With r2SCAN+rVV10, we obtain for Bi6 La2 Sn1 (#12) a mean net atomic charge of La from Bader analysis of 1.37 e, a mean net atomic charge of Sn from Bader analysis of -0.39 e and a mean net atomic charge of Bi from Bader analysis of -0.39 e. With DFT-r2SCAN, we obtain for Ag1 Al1 H6 K2 (#139) a basal-plane hole effective mass of 0.40 m_0 and a c-axis hole effective mass of 0.45 m_0. With DFT-r2SCAN, we obtain for HgCdGe2O6 (C2/c) a volume per atom of 14 Å³ per atom. With DFT-r2SCAN, we obtain for Ca1 Ge2 Pt1 (#63) a mean net atomic charge of Ca from Bader analysis of 1.41 e, a mean net atomic charge of Pt from Bader analysis of -1.27 e and a mean net atomic charge of Ge from Bader analysis of -0.07 e.